DFT results

* WTiO5 (P4/nmm): DFT-HSE06 formation energy per atom -2.5 eV atom⁻¹
* (0001) Ti2PTe2 surface (R-3m): r²SCAN+rVV10 work function 5.1 eV
* CsBiO3 (Pm-3m): DFT-r2SCAN volume 16 Å³/atom
* BeHfSi (P-6m2): G₀W₀@r²SCAN G0W0 electron lifetime at 2 eV 21.5 fs, G0W0 electron inelastic mean free path at 2 eV 16.0 nm, G0W0 electron inelastic mean free path at 5 eV 2.2 nm, G0W0 hole lifetime at 2 eV 19.9 fs, hole IMFP at 2 eV (G0W0) 9.9 nm
* (1 0 -1) In4CaSrSb2As2 surface (P21/m): r²SCAN+rVV10 surface energy γ 0.6 J/m^2
* (0 1 0) SnGeSe2 surface (P21/c): r²SCAN+rVV10 ionisation energy 4.8 eV
* TaMn3O8 (Cmmm), gap: HSE06, wavelength: 193, thickness: 500: r²SCAN with independent particles and HSE06's gap, at long wavelengths index of refraction n(λ → ∞) at the independent-particle level 2.73, long-wavelength birefringence in the independent-particle approximation 0.301
* Zn2SiO4-II: DFT-HSE06 calculated band gap E_g 4.7 eV [observed: Zn2SiO4 (willemite, R-3): band gap = 5.4 eV]
* Ta4O7F5 (C2/m): DFT-r2SCAN calculated band gap E_g 0.0 eV
* LaI3 (R-3c): DFT-r2SCAN volume 48 Å³/atom
* Li4Tl(CN2)2(NH2) (Cmm2): r²SCAN+rVV10 volume 12 Å³/atom
* Ir4Si5 (P21/m): isotropic Eliashberg theory in r²SCAN superconducting transition temperature from isotropic Eliashberg theory 0.0 K